First-principles data

Compound	Symmetry	Functional	Result
HgB4Se4	No. 164	hybrid DFT (HSE06)	computed band gap 0.79 eV
Pb2InTe2Br	No. 63	r²SCAN+rVV10	volume 33.0 Å³ per atom